First-principles data

P at the Σ3 (112)[1-10] symmetric tilt grain boundary in fcc Ir, one solute atom per 0.72 nm²; DFT (r2SCAN) (remark: not checked against measurements); free surface segregation energy E_seg (bulk Ir substitutional reference, most stable site on either fracture surface, exothermic negative) -3.95 eV